Simulation summary

We ran r²SCAN on NaZnAsO4 (I-4, no. 82) (remark: without LO-TO splitting) and found that its highest-frequency Γ mode without LO–TO splitting is 839 cm-1. We ran GGA-PBEsol on KMg4SbBi2 (P4/mmm) (+0.8% uniaxial strain along [001]) and found that its minimum optical phonon frequency ω_min at the Γ point (imaginary modes negative) is 41.41 cm-1. When the La-Co-Al compound LaCoAl5 (P4/mmm, no. 123) (pressure: 6 GPa) is calculated with HSE, the near-Fermi-level density of states (DOS, window half-width ≈ 0.2 eV) is 0.205 states/eV per atom. We ran SevenNet-l3i5 (machine-learned potential) on Ag2Sb (Fm-3m) and found that its Hill-averaged shear modulus G_H is 3.94 GPa, its E_VRH is 11.59 GPa, its elastic modulus C11 is 66.11 GPa, its elastic modulus C12 is 62.48 GPa, its elastic modulus C44 is 6.59 GPa and its Voigt-Reuss-Hill Poisson ratio ν_VRH is 0.470.